crystal & system & theory & remark & result \\
\hline
amorphous HfO2 with 6.7 F per nm² & reaction [C4H9S]* + MoO2Cl2 → Cl* + [C4H9S]MoO2Cl at a full inhibitor layer of butanethiol (bound by BuSH + F* → C4H9S* + HF; 4.2 per nm²), 1.19 nm² cell & rev-vdW-DF2//r2SCAN+rVV10 & not checked against measurements; one patch of a glass that a learned potential made; the slab has a lower form & ΔE_r for forming the adsorbed products from the non-interacting reactants -0.70 eV; reaction energy to the fully separated products, referenced to the separated reactants 0.23 eV \\
dimerized (100) face of Si0.5Ge0.5 (2×1 reconstruction, every dimer atom singly H-terminated) & reaction Si-H* + HfCp(NMe2)3 → Si-Hf(C5H5)(NMe2)2* + HNMe2 (HfCp(NMe2)3 = (cyclopentadienyl)tris(dimethylamido)hafnium), surface cell area 1.22 nm² & ωB97M-V//r2SCAN+rVV10 & not checked against measurements; one random arrangement of the alloy & ΔE_r for forming the adsorbed products from the non-interacting reactants -0.84 eV; reaction energy to the fully separated products, referenced to the separated reactants -0.29 eV; byproduct desorption energy, E_des 0.55 eV \\
bare Cu(111) & reaction [C5H7O2]* + Ru(PhEt)(Et-chd) → [C5H7O2]Ru(PhEt)* + Et-chd (Ru(PhEt)(Et-chd) = (1-ethyl-1,4-cyclohexadiene)(ethylbenzene)ruthenium) at a full inhibitor layer of acetylacetone (enol) (bound by Hacac → C5H7O2* + ½ H2; 2.7 per nm²), 1.48 nm² cell & r2SCAN+rVV10 & not checked against measurements & reaction energy to the fully separated products, referenced to the separated reactants -0.04 eV \\
bare W(110) & reaction HfI4 → HfI3* + I* at a full inhibitor layer of aniline (bound by aniline → C6H6N* + ½ H2; 2.7 per nm²), less one molecule per cell,, 1.48 nm² cell & rev-vdW-DF2//r2SCAN+rVV10 & not checked against measurements; other bonds change too & ΔE_r for forming the adsorbed products from the non-interacting reactants -3.05 eV \\
OH/NH-covered β-Si3N4(0001), with 6.0 OH nm⁻² and 6.0 NH nm⁻² & reaction O-[C4H12NSi]* + MoCl5 → O-MoCl4* + [C4H12NSi]Cl at a full inhibitor layer of bis(dimethylamino)dimethylsilane (bound by SiMe2(NMe2)2 + H* → SiC4H12N* + C2H7N; 2.0 per nm²), surface cell area 1.50 nm² & r2SCAN+rVV10 & not checked against measurements; the slab has a lower form & ΔE_r for forming the adsorbed products from the non-interacting reactants 0.23 eV \\
amorphous WO3 surface bearing 4.1 OH groups per square nanometer, a model of the native oxide on W metal & reaction O-[C5H13O2Si]* + MoO2Cl2 → O-MoOCl2(O[C5H13O2Si])* at a full inhibitor layer of trimethoxy(propyl)silane (bound by Si(nPr)(OMe)3 + H* → SiC5H13O2* + CH4O; 2.0 per nm²), less one molecule per cell,, surface cell area 1.46 nm² & rev-vdW-DF2//r2SCAN+rVV10 & not checked against measurements; one patch of a glass that a learned potential made & ΔE_r for forming the adsorbed products from the non-interacting reactants -0.03 eV \\
pristine NiSi(010) in the Pnma setting, where b is the smallest lattice parameter & reaction Ru(EtCp)2 → Ru(EtCp)* + EtCp* (Ru(EtCp)2 = bis(ethylcyclopentadienyl)ruthenium) at a full inhibitor layer of aniline (bound by aniline → C6H6N* + H*; 2.7 per nm²), less one molecule per cell,, surface cell area 1.13 nm² & r2SCAN+rVV10 & not checked against measurements; the slab has a lower form & ΔE_r for forming the adsorbed products from the non-interacting reactants -1.73 eV \\
Co native oxide surface model: wurtzite CoO(0001), 5.7 OH/nm², all bridging & reaction MoO2Cl2 → MoO2Cl* + Cl* at a full inhibitor layer of 3-hexyne (bound by hexyne + H* → C6H11*; 2.8 per nm²), less one molecule per cell,, surface cell area 1.40 nm² & rev-vdW-DF2//r2SCAN+rVV10 & not checked against measurements; a surface atom is drawn up, over an unknown barrier; the reference layer relaxed to a lower form; this method nearly closes the oxide's gap & ΔE_r for forming the adsorbed products from the non-interacting reactants -1.78 eV \\
non-crystalline SiO2 with 4.1 surface OH groups per square nanometer & reaction [C6H5O3P]H* + Ru(EtCp)2 → [C6H5O3P]Ru(EtCp)* + EtCpH (Ru(EtCp)2 = bis(ethylcyclopentadienyl)ruthenium) at a full inhibitor layer of phenylphosphonic acid (bound by PhPO3H2 + OH* → PC6H6O3* + H2O; 3.4 per nm²), less one molecule per cell,, surface cell area 1.45 nm² & ωB97M-V//r2SCAN+rVV10 & not checked against measurements; one patch of a glass that a learned potential made; the slab has a lower form & ΔE_r for forming the adsorbed products from the non-interacting reactants 0.39 eV \\
H–Si(110) (every top-layer Si singly H-terminated) & reaction Mo(CO)6 → Mo(CO)5* + CO, surface cell area 1.25 nm² & optB88-vdW//r2SCAN+rVV10 & not checked against measurements & ΔE_r for forming the adsorbed products from the non-interacting reactants 0.37 eV; reaction energy to the fully separated products, referenced to the separated reactants 0.53 eV; byproduct desorption energy, E_des 0.16 eV \\
amorphous MoO3 with 4.1 OH per nm² (a model of molybdenum's native oxide) & reaction MoCl5 → MoCl4* + Cl* at a full inhibitor layer of pyridine (bound by pyridine → C5H4N* + H*; 2.0 per nm²), 1.46 nm² cell & rev-vdW-DF2//r2SCAN+rVV10 & not checked against measurements; a surface atom is drawn up, over an unknown barrier; its electronic state is in doubt; may be too low, as electrons probably enter the slab's coarsely sampled conduction band; one patch of a glass that a learned potential made & ΔE_r for forming the adsorbed products from the non-interacting reactants -2.27 eV \\
pristine Pt(111) & reaction MoCl5 → MoCl4* + Cl* at a full inhibitor layer of butanethiol (bound by BuSH → C4H9S* + ½ H2; 5.4 per nm²), less one molecule per cell,, surface cell area 1.67 nm² & r2SCAN+rVV10 & not checked against measurements; the inhibitors move aside, over an unknown barrier & ΔE_r for forming the adsorbed products from the non-interacting reactants -1.68 eV \\
pristine Ru(0001) & reaction Hf(NMe2)4 → C8H23HfN4* + H* (by C-H scission; Hf(NMe2)4 = tetrakis(dimethylamido)hafnium) at a full inhibitor layer of 1,3-diisopropylimidazol-2-ylidene (bound by IiPr → C9H15N2* + ½ H2; 1.9 per nm²), less one molecule per cell,, surface cell area 1.57 nm² & r2SCAN+rVV10 & not checked against measurements & ΔE_r for forming the adsorbed products from the non-interacting reactants -2.30 eV \\
hydroxyl-covered hexagonal La2O3(0001) (OH coverage 10.0 nm⁻²) & reaction Ru(dmbd)(CO)3 → Ru(dmbd)(CO)2* + CO (Ru(dmbd)(CO)3 = tricarbonyl(2,3-dimethylbutadiene)ruthenium), surface cell area 1.20 nm² & ωB97M-V//r2SCAN+rVV10 & not checked against measurements; the slab has a lower form; the surface has many forms, and lower ones may exist & ΔE_r for forming the adsorbed products from the non-interacting reactants -0.37 eV; reaction energy to the fully separated products, referenced to the separated reactants -0.11 eV; byproduct desorption energy, E_des 0.26 eV \\
AlN(0001), with NH2 on three in four of the top Al atoms and NH3 on the rest, carrying the product of N-H* + Ru(EtCp)(dmpd) → N-Ru(EtCp)* + Hdmpd & reaction Ru(EtCp)* + H2 → RuH* + EtCpH, surface cell area 1.00 nm² & optB88-vdW//r2SCAN+rVV10 & not checked against measurements; the polar slab has an unscreened field; the precursor's own reaction is doubtful & ΔE_r for forming the adsorbed products from the non-interacting reactants 0.87 eV \\
fluorine-terminated TiN(111) with fluorine on every site that the next nitrogen layer would occupy & reaction F* + MoOCl4 → Cl* + MoOFCl3, surface cell area 0.93 nm² & RPBE//r2SCAN+rVV10 & not checked against measurements; a structure isn't fully relaxed; the product isn't quite the equation's & reaction energy from the separated reactants to the separated products, with the surface annealed -0.06 eV \\
pristine Mo(110) & reaction [C5H4N]* + MoF6 → F* + [C5H4N]MoF5* at a full inhibitor layer of pyridine (bound by pyridine → C5H4N* + ½ H2; 4.6 per nm²), surface cell area 1.54 nm² & optB88-vdW//r2SCAN+rVV10 & not checked against measurements & ΔE_r for forming the adsorbed products from the non-interacting reactants -1.11 eV \\
bare cubic TaN(100), distorted & reaction Hf(NEtMe)4 → Hf(NEtMe)3* + NEtMe* (Hf(NEtMe)4 = tetrakis(ethylmethylamido)hafnium), 1.54 nm² cell & RPBE//r2SCAN+rVV10 & not checked against measurements; a structure isn't fully relaxed; its electronic state is in doubt; the ideal slab's distortion is peculiar to this cell & ΔE_r for forming the adsorbed products from the non-interacting reactants -0.13 eV \\